First-principles data

With MVS, we obtain for Heusler-type Mn₃Si (+1% equibiaxial strain in (001), other strain components zero) a magnetization M of 1.79 μB/atom.